Calculated properties

[DFT (PBEsol)] Pb3SnTe4 in Cmmm: calculated band gap = 0.3 eV
[HSE12s] Ge3Si3C2 in Pmm2: lowest optical phonon at the zone centre (negative if imaginary) = 96.26 cm⁻¹